PBEsol on HSE06 geometries run on wurtzite AlN (P63mc), Zn on Al's site next to a vacancy of N, charge +1, spin 1/2, about Cs symmetry, nucleus: Al with 3 N at 1.84 to 1.85 Å, with the most spin, mean of 2 alike (remark: the isotropic part lacks core polarization) finished: isotropic component of the aluminum-27 hyperfine interaction = 81.6 MHz, axial part b of the aluminum-27 hyperfine interaction (A∥ = A_iso + 2b) = 13.4 MHz